First-principles data

When triclinic RbS3 in No. 2 is calculated with r²SCAN+rVV10, the specific heat cv at 298 K is 0.496 kJ/(kg K).

When orthorhombic CuFe2S3 is calculated with r²SCAN, the specific heat cv at 298 K is 0.494 kJ/(kg K).